DFT results

Formula & Case & Functional & Remark & E$_{TS}$ − E$_{IS}$, with the adsorbed reactant as initial state [eV] \\
\hline
conversion of surface-bound CH$_3$CH$_2$OH to surface-bound CH$_3$CH$_2$O and one H adatom on Ru(0001) with acac preadsorbed at an areal density of 2.5 nm⁻² & 1.59 nm² cell, acac: acetylacetonate & RPBE//rev-vdW-DF2 & the barrier may be too high, as the path starts above the reactants' lowest state; the reactant is unbound in this method, so this means little & 0.66 \\
CHOH(ads) → COH(ads) + H(ads) on the Rh(100) surface & - & optB88-vdW//rev-vdW-DF2 & the same calculation in rev-vdW-DF2 missed its lab check & 0.34 \\